* ion-pair production in the gas phase (e + SnCl2(NH3) → NH3⁺ + SnCl2⁻ + e): B2GP-PLYP-D3(BJ)//ωB97X-D3(BJ) (remark: not checked against measurements) thermodynamic threshold (T = 0 K) 9.38 eV
* gas-phase dissociative electron attachment e⁻ + n-C3F7 → C3F6 + F⁻, parent molecule: heptafluoropropyl radical: ωB97M-V//ωB97X-D3(BJ) (remark: not checked against measurements) thermodynamic threshold (T = 0 K) -0.83 eV
* the gas-phase dissociative ionization e⁻ + Hf(OH)4 → Hf(OH)3⁺ + OH + 2 e⁻: B2GP-PLYP-D3(BJ)//ωB97X-D3(BJ) (remark: not checked against measurements) thermodynamic threshold (T = 0 K) 12.07 eV
* gas-phase dissociative ionization e⁻ + Nb(NtBu)Br → Nb(NtBu)⁺ + Br + 2 e⁻: ωB97M-V//ωB97X-D3(BJ) (remark: not checked against measurements) thermodynamic threshold (T = 0 K) 10.35 eV
* gas-phase dissociative ionization e⁻ + Ru(NMe2)2 → Ru(NMe2) + NMe2⁺ + 2 e⁻: PBE0-D3(BJ)//ωB97X-D3(BJ) (remark: not checked against measurements; a ground state's spin is unsure; the ion is taken intact, though it has a lower isomer) thermodynamic threshold (T = 0 K) 11.50 eV
* electron-induced dipolar dissociation of gaseous WO2F2 into F⁻ and WO2F⁺: ωB97M-V//ωB97X-D3(BJ) (remark: not checked against measurements) thermodynamic threshold (T = 0 K) 12.56 eV
* the gas-phase dissociative ionization e⁻ + Ni(dmap)2 → Ni(dmap) + dmap⁺ (rearranged) + 2 e⁻, dmap: 1-dimethylamino-2-propoxo: PBE0-D3(BJ)//ωB97X-D3(BJ) (remark: not checked against measurements) thermodynamic threshold (T = 0 K) 9.22 eV
* the gas-phase dissociative electron attachment e⁻ + ZrCl4(SMe2) → ZrCl3(SMe2)⁻ + Cl: ωB97M-V//ωB97X-D3(BJ) (remark: not checked against measurements; a ground state's spin is unsure) thermodynamic threshold (T = 0 K) 3.74 eV
* the gas-phase dissociative electron attachment e⁻ + GaH3(SMe2) → GaH2(SMe2) + H⁻: PBE0-D3(BJ)//ωB97X-D3(BJ) (remark: not checked against measurements) thermodynamic threshold (T = 0 K) 2.77 eV
* electron-induced dipolar dissociation of gaseous TeF4 into F⁻ and TeF3⁺: B2GP-PLYP-D3(BJ)//ωB97X-D3(BJ) (remark: not checked against measurements) thermodynamic threshold (T = 0 K) 9.42 eV
* gas-phase dissociative ionization e⁻ + Hf(NH2)3(NMe2) → Hf(NH2)2(NMe2) + NH2⁺ + 2 e⁻: r2SCAN-D4//ωB97X-D3(BJ) (remark: not checked against measurements) thermodynamic threshold (T = 0 K) 15.42 eV
* gas-phase dissociative ionization e⁻ + GeH3(iPr) → GeH3⁺ + iPr + 2 e⁻: B2GP-PLYP-D3(BJ)//ωB97X-D3(BJ) (remark: not checked against measurements) thermodynamic threshold (T = 0 K) 10.92 eV